First-principles data

r2SCAN run on m-hafnia, point defect N(O), on O bonded to 3 Hf at 2.08 Å on average, magnetization 1 μB per cell at charge +6 and 0 μB per cell at charge +5, not the lowest-energy form at charge +5 (remark: it has rearranged away from the named sites; an unsure charge correction; one charge would lose its carrier to a band; the host also self-traps holes; such energies were too low in their lab check) finished: vertical valence-band-to-defect transition energy, initial charge +6 = 1.41 eV